Task: estimate the DFT-LDA result for Bi_Pt in half-Heusler TiPtGe (space group #216) (25% Bi).
Answer: calculated HOMO-LUMO energy gap ΔE_HL 0.000 eV

Task: estimate the GAM result for As substituting for Sn in TiCoCuSn (space group F-43m) (1 in 8).
Answer: calculated HOMO-LUMO energy gap ΔE_HL 0.000 eV

Q: What does rVV10 give for monoclinic Ga1 In1 Se3 (space group #12)?
A: The calculated HOMO-LUMO energy gap ΔE_HL is 0.147 eV.

Q: What does r2SCAN meta-GGA give for Zn substituting for Ga in AuGaTe2 (space group I-42d) (1 in 8)?
A: The calculated HOMO-LUMO energy gap ΔE_HL is 0.000 eV.

Task: estimate the DFT-LDA result for Sn_Ga (site 1 of 8) in monoclinic As3 Ga8 P2 Sb3 (space group #6) (1 in 16).
Answer: calculated HOMO-LUMO energy gap ΔE_HL 0.000 eV

Q: What does SOGGA11 give for Cl_S (site 6 of 7) in monoclinic Ag4 Cd1 Ge2 S7 (space group #9) (1 in 14)?
A: The calculated HOMO-LUMO energy gap ΔE_HL is 0.088 eV.

Q: What does HSE06 hybrid DFT give for V_Zn (q = 0) (5-fold site) in triclinic Cu1 O6 W1 Zn2 (space group #1) (30-atom cell)?
A: The calculated HOMO-LUMO energy gap ΔE_HL is 1.581 eV, the total spin magnetic moment of the cell is 1 Bohr magnetons and the highest spin magnetic moment among all atomic sites is 0.766 Bohr magnetons.

Q: What does HSE06 hybrid DFT give for Pd_Mg in rhombohedral C1 Mg1 N2 (space group #166) (1 in 16)?
A: The calculated HOMO-LUMO energy gap ΔE_HL is 2.441 eV, the total spin magnetic moment of the cell is 2 Bohr magnetons and the highest spin magnetic moment among all atomic sites is 1.259 Bohr magnetons.

Q: What does optB88-vdW give for monoclinic B2 Ni1 O4 (space group #15) (remark: not the ground state)?
A: The calculated HOMO-LUMO energy gap ΔE_HL is 1.134 eV.

Q: What does HSE06 hybrid DFT give for a neutral Ga vacancy (site 3 of 4) in InGa4N5 (space group Cm) (30-atom cell)?
A: The calculated HOMO-LUMO energy gap ΔE_HL is 0.543 eV, the total spin magnetic moment of the cell is 3 Bohr magnetons and the highest spin magnetic moment among all atomic sites is 0.634 Bohr magnetons.

Q: What does DD-r²SCANH give for V_C (q = 0) in monoclinic Ag1 C1 N1 O1 (space group #11) (32-atom cell)?
A: The calculated HOMO-LUMO energy gap ΔE_HL is 2.931 eV, the total spin magnetic moment of the cell is 2 Bohr magnetons and the highest spin magnetic moment among all atomic sites is 0.518 Bohr magnetons.

Task: estimate the HSE06 hybrid DFT result for Cl substituting for S in a sheet of Ta2S (1 in 8).
Answer: calculated HOMO-LUMO energy gap ΔE_HL 0.000 eV

Task: estimate the DFT-LDA result for SnHgS2 (space group P-3m1).
Answer: calculated HOMO-LUMO energy gap ΔE_HL 0.000 eV

Task: estimate the HSE06 hybrid DFT result for AgCd2TlS4 (space group I-42m).
Answer: calculated HOMO-LUMO energy gap ΔE_HL 1.165 eV

Q: What does DFT-LDA give for Se_P (8-fold site) in tetragonal Cs1 P3 Zn4 (space group #123) (1 in 12)?
A: The calculated HOMO-LUMO energy gap ΔE_HL is 0.000 eV.

Q: What does DSH give for neutral copper on the boron site (site 2 of 4) in CuLi6B4O10 (space group P1, #1) (supercell size: 42 atoms)?
A: The calculated HOMO-LUMO energy gap ΔE_HL is 4.396 eV, the total spin magnetic moment of the cell is 2 Bohr magnetons and the highest spin magnetic moment among all atomic sites is 0.880 Bohr magnetons.

Q: What does MS-PBEl give for V_Ga (q = 0) in rhombohedral As3 Ga1 In3 Sb1 (space group #160) (32-atom cell)?
A: The calculated HOMO-LUMO energy gap ΔE_HL is 0.000 eV.

Task: estimate the HISS result for V_Ga (q = 0) (site 1 of 3) in monoclinic Ga3 In5 Se8 (space group #6) (32-atom cell).
Answer: calculated HOMO-LUMO energy gap ΔE_HL 0.000 eV

Task: estimate the MS-PBEl result for tetragonal Ga2 Sn1 Te1 (space group #122) (remark: doubtful: the k-points may have missed a band edge, or a crossing of bands).
Answer: calculated HOMO-LUMO energy gap ΔE_HL 0.051 eV

Task: estimate the MS0 result for Al_In in cubic Ag4 Bi1 In1 (space group #216) (1 in 4).
Answer: calculated HOMO-LUMO energy gap ΔE_HL 0.000 eV

Task: estimate the GGA-PBEsol result for K2SrNiN6O12 (space group Fm-3).
Answer: calculated HOMO-LUMO energy gap ΔE_HL 1.079 eV

Task: estimate the DFT-LDA result for Te_Se (q = 0) (site 4 of 4) in trigonal Mo3 Se4 Te4 Ti1 (space group #156) (36-atom cell).
Answer: calculated HOMO-LUMO energy gap ΔE_HL 0.000 eV

Q: What does r2SCAN meta-GGA give for Ge_Sb (site 5 of 5) in monoclinic As2 Ga7 Sb5 (space group #8) (1 in 15)?
A: The calculated HOMO-LUMO energy gap ΔE_HL is 0.000 eV.

Task: estimate the r2SCAN meta-GGA result for Br_Se in a sheet of Pt1 S1 Se1 (1 in 12) (remark: doubtful: a missing or small moment may come from starting with too little spin, or none).
Answer: calculated HOMO-LUMO energy gap ΔE_HL 0.000 eV

Q: What does GGA-PBEsol give for S_As (site 1 of 2) in orthorhombic As3 In6 P2 Sb1 (space group #25) (1 in 6)?
A: The calculated HOMO-LUMO energy gap ΔE_HL is 0.000 eV.

Q: What does HSE06 hybrid DFT give for V_Nb (q = 0) (site 4 of 4) in orthorhombic As1 Nb6 P7 Ta2 (space group #38) (32-atom cell)?
A: The calculated HOMO-LUMO energy gap ΔE_HL is 0.000 eV.

Q: What does DFT-LDA give for Cu substituting for Mo in 2H-MoS2 (space group P63/mmc) (25% Cu)?
A: The calculated HOMO-LUMO energy gap ΔE_HL is 0.000 eV.

Q: What does DFT-LDA give for monoclinic Ga2 In2 N1 Sb3 (space group #5)?
A: The calculated HOMO-LUMO energy gap ΔE_HL is 0.000 eV.

Task: estimate the r²SCAN-L result for La substituting for Mo in MgMoN2 (space group P63/mmc) (1 in 8).
Answer: calculated HOMO-LUMO energy gap ΔE_HL 0.000 eV

Task: estimate the revM06 result for V_O (q = 0) (3-fold site) in rhombohedral In6 O12 Re1 (space group #148) (38-atom cell).
Answer: calculated HOMO-LUMO energy gap ΔE_HL 2.927 eV, total spin magnetic moment of the cell 4 Bohr magnetons and highest spin magnetic moment among all atomic sites 2.845 Bohr magnetons

Q: What does DFT-LDA give for V_Ge (q = 0) (next to 2 Ge and 2 Si) in orthorhombic Ge1 Si2 (space group #69) (60-atom cell)?
A: The calculated HOMO-LUMO energy gap ΔE_HL is 0.000 eV.

Task: estimate the r²SCAN+rVV10 result for Br substituting for Si (6-fold site) in Fe3Al2Si3 (space group P-1) (1 in 12) (remark: doubtful).
Answer: calculated HOMO-LUMO energy gap ΔE_HL 0.102 eV